DFT results

crystal; space group; system; method; remark; log10 of the equilibrium pairing constant (the pairs' concentration over the product of the lone atoms', all per host atom, in dilute solution at 100 °C); log10 of the equilibrium pairing constant (the pairs' concentration over the product of the lone atoms', all per host atom, in dilute solution at 400 °C)
cubic Mo; Im-3m; pair of substitutional copper (replacing molybdenum) and interstitial nitrogen atoms, supercell, N_sites = 108; RPBE on rescaled r²SCAN geometries; "not checked against measurements; the interaction reaches far, so further shells and periodic images may matter; only an order of magnitude, with no vibrational entropy"; 8.8; 5.0
cubic Cu; Fm-3m; substitutional Co-Mn pair (both on Cu sites), supercell, N_sites = 108; PBEsol on rescaled r²SCAN geometries; "not checked against measurements; only an order of magnitude, with no vibrational entropy"; 3.6; 2.6
hexagonal Ru; P63/mmc; substitutional Ti-S pair (both on Ru sites), supercell, N_sites = 96; RPBE on rescaled r²SCAN geometries; "not checked against measurements; only an order of magnitude, with no vibrational entropy"; 4.7; 3.0